Ge(111), with one H on each top Ge atom, etch step (*Ge)3Ge(NH2) + HF(g) → (*Ge)2GeF(NH2) + *GeH (HF breaking the Ge-Ge back bond), 1.25 nm² cell by transition-state theory on HSE06-D3(BJ)//r2SCAN+rVV10 (remark: r2SCAN+rVV10 missed its lab check on barriers; a higher saddle may lie on the way; a lower path may exist) → log10 of the gas-surface reaction rate per open site in s⁻¹ at 1 Torr and 25 °C, gas phase as the initial state -27.8, log10 of the gas-surface reaction rate per open site in s⁻¹ at 1 Torr and 250 °C, gas phase as the initial state -14.7, log10 of the gas-surface reaction rate per open site in s⁻¹ at 1 Torr and 600 °C, gas phase as the initial state -7.6, lg(k/s⁻¹) at 25 °C, reactant already adsorbed -27.5, lg(k/s⁻¹) at 250 °C, reactant already adsorbed -10.1, lg(k/s⁻¹) at 600 °C, reactant already adsorbed -0.8
α-cristobalite SiO2(101) with 4.9 single silanols per nm², reaction O-InMe(dmp)* + NH3 → O-In(NH2)(dmp)* + CH4 (co-reactant's ligand exchange; following O-H* + InMe2(dmp) → O-InMe(dmp)* + CH4; the grafted In is bonded to one O of the surface; dmp = 3-dimethylaminopropyl), 1.63 nm² cell by transition-state theory on HSE06-D3(BJ)//r2SCAN+rVV10 with a ωB97M-V cluster correction (remark: r2SCAN+rVV10 missed its lab check on barriers; a higher saddle may lie on the way) → common logarithm of the reaction rate in s⁻¹ per open site under 1 Torr of reactant gas at 100 °C -8.0, common logarithm of the reaction rate in s⁻¹ per open site under 1 Torr of reactant gas at 200 °C -5.9, common logarithm of the reaction rate in s⁻¹ per open site under 1 Torr of reactant gas at 300 °C -4.5, common logarithm of the reaction rate in s⁻¹ per open site under 1 Torr of reactant gas at 400 °C -3.5, lg(k/s⁻¹) for passage over the barrier from the adsorbed state at 100 °C -5.4, lg(k/s⁻¹) for passage over the barrier from the adsorbed state at 200 °C -1.7